DFT results

When PdSBr [C2/m] (-1.5% biaxial strain in the (001) plane) is calculated with r2SCAN+rVV10, the longest Br bond length in the first coordination shell is 2.502 Å and the strain perpendicular to the (001) plane is 1.527 %.
We ran r2SCAN+D3(BJ) on AgSb2Br12 [P-1] (+1.2% biaxial strain in the (001) plane) and found that its longest Br bond length in the first coordination shell is 2.753 Å and its strain perpendicular to the (001) plane is -1.163 %.
When Na$_2$ZnBr$_4$ [Cmmm] (-1% biaxial strain in the (001) plane) is calculated with hybrid DFT (HSE06), the longest Br bond length in the first coordination shell is 2.937 Å and the strain perpendicular to the (001) plane is 0.582 %.
We ran DFT (r2SCAN) on Rb$_2$MnBr$_4$ [Fmmm] (-1% uniaxial strain along [001]) and found that its longest Br bond length in the first coordination shell is 2.673 Å and its mean strain normal to the load axis is 0.282 %.
When C$_4$Br$_4$S$_3$ [P$\bar{1}$] is calculated with HSE06+D3, the longest Br bond length in the first coordination shell is 2.207 Å.
We ran rVV10 on UO2Br [Cmcm] (+1.6% uniaxial strain along [100]) and found that its longest Br bond length in the first coordination shell is 3.059 Å and its mean strain normal to the load axis is -0.247 %.
We ran HSE06+D3 on ordered GaI$_{0.5}$Br$_{0.5}$ [C2/m] (-1.6% biaxial strain in the (001) plane) and found that its longest Br bond length in the first coordination shell is 2.554 Å and its strain perpendicular to the (001) plane is 2.352 %.
When C$_{26}$H$_8$Br$_2$F$_{14}$N$_2$O$_4$ [P$\bar{1}$] (at 1 GPa) is calculated with HSE06+D3, the longest Br bond length in the first coordination shell is 1.880 Å and the relative volume change is -6.588 %.
We ran r2SCAN+D3(BJ) on C8H6BrN3O2 [P-1] (-1.2% biaxial strain in the (001) plane) and found that its longest Br bond length in the first coordination shell is 1.895 Å and its strain perpendicular to the (001) plane is 0.814 %.
When C4H5BrClN3 [P-1] (at 0.5 GPa) is calculated with r2SCAN+D3(BJ), the longest Br bond length in the first coordination shell is 1.880 Å and the relative volume change is -3.434 %.
We ran r2SCAN+rVV10 on GaBr2 [C2/m] (at 1.5 GPa) and found that its longest Br bond length in the first coordination shell is 2.462 Å and its relative volume change is -7.739 %.
We ran r2SCAN+D3(BJ) on C10H8Br2Fe [P21] (at 4 GPa) and found that its longest Br bond length in the first coordination shell is 1.868 Å and its relative volume change is -16.73 %.